YGa2AlN4 (space group Pm), -1.6% biaxial strain in the (001) plane / LDA / strain energy Es 5.537 meV atom⁻¹ / mean in-plane stress σ∥ (positive = tensile) -4.409 GPa
MnP-type iron monophosphide, +2% biaxial strain in the (001) plane, other dimensions held / PET-OMat-S (machine-learned potential) (remark: not the ground state) / strain energy Es 12.42 meV atom⁻¹ / mean in-plane stress σ∥ (positive = tensile) 8.268 GPa
tin monoxide, 2D form, +4% biaxial strain in its plane / PET-OMAD-S (machine-learned potential) / strain energy Es 25.46 meV atom⁻¹ / average in-plane stress (tensile positive) 2.618 N/m
ordered HfS0.5Se1.5 (space group P3m1), -1.5% biaxial strain in the (0001) plane / optB88-vdW / strain energy Es 5.229 meV atom⁻¹ / mean in-plane stress σ∥ (positive = tensile) -2.309 GPa
ordered In0.5Ga0.5AlO3 (space group R3), -1.6% uniaxial strain along [0001] / PBE / strain energy Es 2.413 meV atom⁻¹ / uniaxial normal stress (compression negative) -4.466 GPa
Pb2SnNb3O9 (space group P-3m1), -0.8% biaxial strain in the (0001) plane / PET-OMAD-S (machine-learned potential) / strain energy Es 0.782 meV atom⁻¹ / mean in-plane stress σ∥ (positive = tensile) -1.179 GPa
TiCoAgAl (space group P4mm), -2.4% biaxial strain in the (001) plane / EAM (force field) (remark: doubtful: it relaxed to a cell whose proportions differ from the given one's by over 8%) / strain energy Es 6.897 meV atom⁻¹ / mean in-plane stress σ∥ (positive = tensile) -3.080 GPa
ordered Hf0.25Zr0.25Ti0.5S2 (space group Cmm2), -1% biaxial strain in the (001) plane / PBE / strain energy Es 1.958 meV atom⁻¹ / mean in-plane stress σ∥ (positive = tensile) -1.362 GPa